Calculated properties

Formula & Symmetry & System & Theory & Remark & Result & measured \\
\hline
CaCuAs & P63/mmc & - & HSE06 hybrid DFT & - & lowest optical phonon at the zone centre (negative if imaginary) 82.22 cm⁻¹ & - \\
Y2NBi & P4/nmm & - & r2SCAN meta-GGA & - & bulk modulus 76 GPa & - \\
AgCuHgSiSe4 & I-4 & - & SCAN0 & - & calculated smallest direct gap 1.733 eV & - \\
K3RbBeP2 & R3m & - & r2SCAN meta-GGA & without LO-TO splitting & top optical phonon 868 cm⁻¹ & - \\
Na2MnSnS4 & I-4 & - & DFT-LDA & - & calculated band gap 1.32 eV & NaSn0.5Mn0.5S2 (alloy, trigonal, R-3m): band gap = 0.7 eV \\
alpha-O & - & - & PBEsol+D3(BJ) & without LO-TO splitting & top optical phonon 1603 cm⁻¹ & - \\
ScCu4Ga & Cmmm & in the YCu4Ga lattice & DFT (PBEsol) & - & resistivity at 300 K 16.7 μΩ cm & - \\
AlMo7 & P4/mmm & - & DFT (PBEsol) & - & elastic constant C33 371.7 GPa; elastic constant C44 101.9 GPa; Poisson's ratio (Hill average) 0.318; longitudinal speed of sound in a polycrystal 6.389 km/s; transverse speed of sound in a polycrystal 3.303 km/s; elastic Debye temperature 444.3 K & - \\
CdHgZn3S5 & R3m & - & DFT (PBEsol) & - & hole mass (harmonic mean over directions) 0.372 m_e & - \\
PbGeSiN4 & Imma & - & MS0 & - & hole mass (harmonic mean over directions) 0.588 m_e & - \\
HfTiSe3Te & P3m1 & - & HSE06+D3(BJ) & - & volume 22.9 Å³ per atom & - \\
MgCrCl6 & R-3 & - & DFT (PBEsol) & - & energy of formation -1.23 eV per atom & - \\